Simulation summary

We ran r2SCANh on Pb$_{5}$P$_{4}$O$_{15}$ in #166 (remark: the crystal is unstable) and found that its energy to give off solid PbO is -1.38 eV per formula unit of PbO. We ran r2SCAN meta-GGA on Cu2ZnO2 in P-3m1 and found that its formation energy is -0.70 eV per atom. We ran r2SCAN+rVV10 on Nb$_{2}$SiO$_{7}$ in #15 and found that its density is 4.51 g/cm³, its energy above competing phases is 37 meV/atom and its cohesive energy is 6.76 eV/atom. When Be$_{19}$Rh$_{40}$Si$_{21}$ in #123 is calculated with r2SCAN meta-GGA, the bulk modulus is 253 GPa. When SnAl$_{2}$ZnO$_{5}$ in #147 is calculated with r2SCAN+rVV10, the formation energy is -2.52 eV per atom. We ran r2SCAN meta-GGA on yttrium hexaboride in #221 and found that its density is 3.73 g/cm³, its energy above competing phases is 13 meV/atom, its cohesive energy is 6.36 eV/atom and its states at Fermi level is 0.11 per eV per atom. Experimentally, YB6 (Pm-3m) has a density of 3.695 g/cm³ (X-ray density, nominal MB6, X-ray lattice constants). When Rb2TeI6 in Fm-3m is calculated with r2SCAN+rVV10, the volume is 43.1 Å³ per atom. We ran r2SCAN meta-GGA on CuMn$_{4}$Ge in #123 and found that its largest atomic moment is 3.69 μB, its magnetisation is 0.00 T, its size of the spin polarisation at Fermi level is 0.00 % and its lead of parallel spins over the best other order is -199 meV per magnetic atom.